[r2SCAN + spin-orbit coupling] orthorhombic Al1 Pd2 Sr2 [No. 43], r²SCAN meta-GGA geometry, axes labelled b, a, c from longest to shortest: ballistic conductance per area (across the (111) plane) = 0.223 ×10¹⁵ S/m²
[hybrid DFT (HSE06)] trivalent Si center back-bonded to two Si atoms and one O atom near the interface of Si(001)/SiO₂/Hf₀.₅Zr₀.₅O₂, 0.5 Å into the Si from interface 4, the lower (001) face of Si against SiO2, Fermi level at the VBM of Si, against H2 molecules (remark: one site in one model; not checked against measurements): formation energy from the H-passivated site (charge +1) = 1.12 eV, formation energy from the H-passivated site (charge 0) = 1.37 eV, formation energy from the H-passivated site (charge -1) = 2.47 eV
[LAK + Boltzmann transport] bcc W(110) with one adsorbed Ta atom per cell, 114 Å² surface cell (remark: the same calculation in r2SCAN missed its lab check): diffuseness 1 - p of electron scattering (share of drift momentum lost, 0 if specular) = 0.397, added resistivity times thickness per surface of a thick film (averaged over current directions) = 6.48 μΩ cm nm, added resistivity times thickness per surface of a thick film (current along [001]) = 8.74 μΩ cm nm, added resistivity times thickness per surface of a thick film (current along [1-10]) = 4.21 μΩ cm nm, diffuse-scattering cross-section per defect = 41.9 Å², rise in resistivity times thickness over the clean surface's, scaled to one defect per nm² = 6.85 μΩ cm nm
[r2SCAN+rVV10] P4mm PbTiO₃(001) ferroelectric capacitor with SrO-terminated SrRuO₃(001) top and bottom electrodes in short circuit, 17 cation planes thick, ending in TiO2, cubic perovskite SrRuO3 strained to fit the film, abrupt single-domain model, with Sn in place of all the outermost cations at its top interface, polarized away from the top interface, at the interface that the polarization points away from (remark: not checked against measurements): areal density of contacts from the film's Sn to the electrode's Sr = 26.6 per nm², shortest length of contacts from the film's Sn to the electrode's Sr = 3.47 Å, mean length of contacts from the film's Sn to the electrode's Sr = 3.47 Å